First-principles data

| Crystal | Space group | System | Functional | Density of states within about 0.2 eV of the Fermi energy [states/eV per atom] |
|---|---|---|---|---|
| ordered Hf0.5Ti0.5NbSi2 | Pmmm, #47 | under 10 GPa | DFT (r2SCAN) | 0.448 |